| Compound | Space group | Case | Theory | Lowest Γ-point phonon frequency excluding acoustic modes (imaginary reported as negative) [cm^-1] |
|---|---|---|---|---|
| InHCl | I4/mmm | at 2 GPa | PBEsol | 35.77 |